Calculated properties

* monoclinic HfO2 (space group P21/c), N on O's site next to interstitial F: hybrid DFT (HSE06) (remark: N_O–F_i(+2) can rearrange into a lower defect; the host may rearrange around N_O–F_i(+2); N_O–F_i can rearrange into a lower defect; the host may rearrange around F_i(0); F_i can rearrange into a lower defect) binding energy (positive if they attract) (N_O(+2) + F_i(0) → N_O–F_i(+2)) 2.09 eV
* triclinic W<sub>2</sub>O<sub>2</sub>(PO<sub>4</sub>)(P<sub>2</sub>O<sub>7</sub>) (space group P-1, No. 2), (01-1) face, top layer O, then O (out of 3 O), WOP, O, 2 O (out of 3 O) and O, from the bulk band edges: hybrid DFT (HSE06) electron affinity 7.10 eV